Computed values

| crystal | space group | system | theory | energy relative to the unstrained structure at 1% tensile strain [meV/atom] | energy relative to the unstrained structure at 2.5% tensile strain [meV/atom] | energy relative to the unstrained structure at 5% tensile strain [meV/atom] | energy relative to the unstrained structure at 6.2% tensile strain [meV/atom] | energy relative to the unstrained structure at 7.5% tensile strain [meV/atom] | energy relative to the unstrained structure at 8.1% tensile strain [meV/atom] |
|---|---|---|---|---|---|---|---|---|---|
| aluminium nitride (AlN) | #186 | ordered alloy with B substituting for 1 of 6 Al atoms, wurtzite structure, neutral Al5BN6 cell of symmetry P31m, in tension along [0001], other stresses relaxed | r2SCAN meta-GGA | 1.1 | 7.1 | 28.1 | 43.6 | 61.8 | 71.6 |